DFT results

## Ca2ZnGe3 (P63/mmc)
r2SCAN results
electrons per atom (filled shells, Zn 3d): 10
band centre from the Fermi level (filled shells, Zn 3d): -7.92 eV
electrons per atom (filled shells, Ge 4s): 1.6
band centre from the Fermi level (filled shells, Ge 4s): -9.00 eV
electrons per atom (filled shells, Ge 4p): 3.5
band centre from the Fermi level (filled shells, Ge 4p): -3.06 eV

## TaW7 intermetallic (R-3m)
r2SCAN results
electrons per atom (filled shells, Ta 5d): 4.0
band centre from the Fermi level (filled shells, Ta 5d): -2.72 eV
electrons per atom (filled shells, W 5d): 4.9
band centre from the Fermi level (filled shells, W 5d): -3.00 eV

## Sr4Ni3Bi8 intermetallic (P-4m2)
r2SCAN+rVV10 results
electrons per atom (filled shells, Ni 3d): 9.0
band centre from the Fermi level (filled shells, Ni 3d): -1.73 eV
electrons per atom (filled shells, Bi 6s): 1.8
band centre from the Fermi level (filled shells, Bi 6s): -10.83 eV
electrons per atom (filled shells, Bi 6p): 3.8
band centre from the Fermi level (filled shells, Bi 6p): -2.35 eV

## holmium orthocobaltite (Pnma)
r2SCAN+U results
electrons per atom (filled shells, Ho 5d): 1.2
band centre from the valence band top (filled shells, Ho 5d): -3.19 eV
electrons per atom (filled shells, Co 3d): 7.1
band centre from the valence band top (filled shells, Co 3d): -2.18 eV
electrons per atom (filled shells, O 2p): 4.9
band centre from the valence band top (filled shells, O 2p): -2.65 eV

## BaRhIn3 intermetallic (Pnma)
r2SCAN results
electrons per atom (filled shells, Ba 5p): 5.9
band centre from the Fermi level (filled shells, Ba 5p): -13.79 eV
electrons per atom (filled shells, Rh 4d): 8.5
band centre from the Fermi level (filled shells, Rh 4d): -2.14 eV
electrons per atom (filled shells, In 5s): 1.2
band centre from the Fermi level (filled shells, In 5s): -5.40 eV

## V6Cr2Al intermetallic (C2/m)
r2SCAN results
electrons per atom (filled shells, V 3d): 4.0
band centre from the Fermi level (filled shells, V 3d): -1.51 eV
electrons per atom (filled shells, Cr 3d): 5.2
band centre from the Fermi level (filled shells, Cr 3d): -1.77 eV
electrons per atom (filled shells, Al 3p): 2.6
band centre from the Fermi level (filled shells, Al 3p): -2.86 eV

## Ca4Zn intermetallic (I4/mmm)
r2SCAN results
electrons per atom (filled shells, Zn 3d): 10
band centre from the Fermi level (filled shells, Zn 3d): -7.12 eV

## Rb4PbP2S8 (Ibam)
r2SCAN+rVV10 results
electrons per atom (filled shells, S 3p): 4.8
band centre from the valence band top (filled shells, S 3p): -1.84 eV

## RbPb2PuBr8 (P2/m)
r2SCAN+U results
electrons per atom (filled shells, Rb 4p): 6.0
band centre from the valence band top (filled shells, Rb 4p): -9.63 eV
electrons per atom (filled shells, Pb 6s): 2.0
band centre from the valence band top (filled shells, Pb 6s): -6.91 eV
electrons per atom (filled shells, Pb 6p): 1.3
electrons per atom (filled shells, Pu 6d): 1.8

## C2H10AlN (P21/c)
r2SCAN+rVV10 results
electrons per atom (filled shells, N 2p): 3.7
band centre from the valence band top (filled shells, N 2p): -5.02 eV
electrons per atom (filled shells, H 1s): 0.8
band centre from the valence band top (filled shells, H 1s): -3.46 eV
electrons per atom (filled shells, Al 3p): 1.6
band centre from the valence band top (filled shells, Al 3p): -1.65 eV

## Pr3CCl5 (C2/c)
r2SCAN+rVV10 results
electrons per atom (filled shells, Pr 5d): 1.8
electrons per atom (filled shells, C 2p): 3.1
band centre from the valence band top (filled shells, C 2p): -0.46 eV
electrons per atom (filled shells, Cl 3p): 5.4
band centre from the valence band top (filled shells, Cl 3p): -4.05 eV

## Ba8IrPdPt2 intermetallic (Cmmm)
r2SCAN results
electrons per atom (filled shells, Pt 5d): 9.5
band centre from the Fermi level (filled shells, Pt 5d): -2.73 eV